Na2TiO3 (C2/c, No. 15) was studied in r²SCAN, of the electrons alone, at long wavelengths, where its refractive index equals 1.749 and its Δn equals 0.259.
Within r²SCAN, of the electrons alone, at long wavelengths, Mg3Al2Si6O18 (Cccm, No. 66) is found to have a refractive index of 1.528 and a Δn of 0.009.
AuScS2 (R-3m, No. 166) was studied in r²SCAN, of the electrons alone, where its refractive index equals 2.674 and its Δn equals 0.383.
Within r²SCAN, of the electrons alone, at long wavelengths, YTiNbO6 (P21/c, No. 14) is found to have a refractive index of 2.312 and a Δn of 0.164.
Within r²SCAN, of the electrons alone, at long wavelengths, Pb2OF2 (P-4m2) is found to have a refractive index of 2.140 and a Δn of 0.045.
NaAlO2 (I-42d, No. 122) was studied in r²SCAN, of the electrons alone, at long wavelengths, where its refractive index equals 1.587 and its Δn equals 0.026. As measured, NaAlO2 (Pna21) has a refractive index of 1.566 (at 589 nm).
Ho2ZnTiO6 (Pmc21) was studied in r²SCAN, of the electrons alone, at long wavelengths, where its refractive index equals 2.059 and its Δn equals 0.077.
Within r²SCAN, of the electrons alone, at long wavelengths, Na2BeGeO4 (I-4, No. 82) is found to have a refractive index of 1.661 and a Δn of 0.015.
KC4N3 (P-1, No. 2) was studied in r²SCAN, of the electrons alone, at long wavelengths, where its refractive index equals 1.523 and its Δn equals 0.237.
Co3AlO6 (C2/m, No. 12) was studied in r²SCAN, of the electrons alone, at long wavelengths, where its refractive index equals 2.521 and its Δn equals 0.612.
Within r²SCAN, of the electrons alone, at long wavelengths, InHfTaN4 (Ima2, No. 46) is found to have a refractive index of 2.875 and a Δn of 0.082.
Within r²SCAN, of the electrons alone, at long wavelengths, Na5AsS4F2 (Amm2, No. 38) is found to have a refractive index of 1.808 and a Δn of 0.070.
Cs2GaF5 (P4/mmm, No. 123) was studied in r²SCAN, of the electrons alone, at long wavelengths, where its refractive index equals 1.429 and its Δn equals 0.034.
Within PBEsol, of the electrons alone, at long wavelengths, Ca2TiO4 (Pbca, No. 61) is found to have a refractive index of 2.239 and a Δn of 0.076.
Li2Be2O3 (C2/m) was studied in r²SCAN, of the electrons alone, at long wavelengths, where its refractive index equals 1.670 and its Δn equals 0.080.
KNaCl2 (Imma) was studied in r²SCAN, of the electrons alone, at long wavelengths, where its refractive index equals 1.525 and its Δn equals 0.003.
Li2TlSb (Fm-3m) was studied in r²SCAN, of the electrons alone, at long wavelengths, where its refractive index equals 6.445 and its Δn equals 0.000.
PbGa2S4 (I4) was studied in r²SCAN, of the electrons alone, at long wavelengths, where its refractive index equals 2.630 and its Δn equals 0.006.
Within r²SCAN, of the electrons alone, at long wavelengths, Ba2ScO3F (I4mm) is found to have a refractive index of 1.917 and a Δn of 0.042.
WMo2Te2O15 (R3c, No. 161) was studied in r²SCAN, of the electrons alone, at long wavelengths, where its refractive index equals 2.550 and its Δn equals 0.023.
Within r²SCAN, of the electrons alone, at long wavelengths, Bi2Hg3Se2Cl8 (C2/m, No. 12) is found to have a refractive index of 2.177 and a Δn of 0.194.
Within r²SCAN, of the electrons alone, at long wavelengths, CuNbCl6 (R-3, No. 148) is found to have a refractive index of 2.927 and a Δn of 0.155.
Within r²SCAN, of the electrons alone, at long wavelengths, CaTa4O11 (P6322, No. 182) is found to have a refractive index of 2.177 and a Δn of 0.057.
CuZnP (F-43m, No. 216) was studied in r²SCAN, of the electrons alone, at long wavelengths, where its refractive index equals 4.379 and its Δn equals 0.000.
NaBiS2 (C2/c) was studied in r²SCAN, of the electrons alone, at long wavelengths, where its refractive index equals 3.056 and its Δn equals 0.627.
Within r²SCAN, of the electrons alone, at long wavelengths, Sr3As2O2Te4 (C2, No. 5) is found to have a refractive index of 3.116 and a Δn of 1.389.
CuNbO3 (R3c, No. 161) was studied in r²SCAN, of the electrons alone, at long wavelengths, where its refractive index equals 3.159 and its Δn equals 0.278.
Within r²SCAN, of the electrons alone, at long wavelengths, ZnSc2Se4 (Pnma, No. 62) is found to have a refractive index of 2.838 and a Δn of 0.002.
Co2(CN2)3 (R-3c, No. 167) was studied in r²SCAN, of the electrons alone, at long wavelengths, where its refractive index equals 3.500 and its Δn equals 2.248.
Within r²SCAN, of the electrons alone, at long wavelengths, CsTlMoO4 (I-4, No. 82) is found to have a refractive index of 1.729 and a Δn of 0.022.
TlHClF (Ima2, No. 46) was studied in r²SCAN, of the electrons alone, at long wavelengths, where its refractive index equals 1.792 and its Δn equals 0.057.
Within r²SCAN, of the electrons alone, KAgCl2 (R-3m, No. 166) is found to have a refractive index of 1.746 and a Δn of 0.079.